First-principles data

When NaGaBr3 (space group C2/m) is calculated with PET-OMat-S (machine-learned potential) (remark: doubtful: it relaxed to a cell whose proportions differ from the given one's by over 8%; without LO-TO splitting), the highest-frequency Γ mode without LO–TO splitting is 298 cm-1.

We ran r2SCAN meta-GGA on trigonal CsRb3K2As2 (space group P3m1) (-2% [0001] uniaxial strain) (remark: without LO-TO splitting) and found that its highest-frequency Γ mode without LO–TO splitting is 125 cm-1.